First-principles data

otherwise clean Si(001)-2x1 strained in plane by +1.5%, reaction SiH2Cl* → SiH2* + Cl* (decomposition of an adsorbed fragment; the group's Cl moves to a surface Si atom that is three or more bonds from its site, and its Si atom bonds to a surface Si atom that is two bonds from its site) at the two atoms of one dimer (Si-SiH2Cl and Si-Cl), 2.44 nm² surface cell | r²SCAN+rVV10 (remark: a bare dimer is flat rather than buckled in some state; on this stretched face a flat dimer may be lower) | TS distance between the Cl and Si atoms that become bonded: 2.31 Å | R(Si-Si) in the transition-state geometry, new bond: 3.15 Å | R(Si-Cl) in the transition-state geometry, bond broken: 2.56 Å | lower bound on the imaginary frequency of the transition state: 194 cm-1
Si3N4(0001) (beta phase) with surface concentrations of 6.0 × 10¹⁴ F/cm² and 6.0 × 10¹⁴ NH/cm², ligand transfer F* + BCl3 → Cl* + BFCl2, which hands Cl to a top Si atom (originally bonded to 3 N and 1 F), 1.50 nm² surface cell | r²SCAN+rVV10 | chlorine-silicon distance in the transition-state geometry, for the bond that forms: 2.43 Å | boron-fluorine distance in the transition-state geometry, for the bond that forms: 1.44 Å | interatomic B-Cl distance in the activated complex (bond cleaved by the reaction): 1.94 Å | interatomic F-Si distance in the activated complex (bond cleaved by the reaction): 2.23 Å | lower bound on the imaginary frequency of the transition state: 154 cm-1
α-cristobalite SiO2(101) with 4.9 F per nm², ligand transfer F* + AlCl2(CH3) → Cl* + AlFCl(CH3), which hands Cl to a top Si atom (originally bonded to 3 O and 1 F), 1.63 nm² cell | r²SCAN+rVV10 | chlorine-silicon distance in the transition-state geometry, for the bond that forms: 2.46 Å | aluminum-fluorine distance in the transition-state geometry, for the bond that forms: 1.84 Å | interatomic Al-Cl distance in the activated complex (bond cleaved by the reaction): 2.25 Å | interatomic F-Si distance in the activated complex (bond cleaved by the reaction): 1.78 Å | lower bound on the imaginary frequency of the transition state: 59 cm-1